Computed values

With PBEsol, we obtain for RbKCd2Cl4Br2 (I4/mmm) (remark: doubtful: the cell and its end members may not have kept one structure) an energy of mixing from KCdCl2Br and RbCdCl2Br in the P4/mmm structure of 0.095 meV/atom.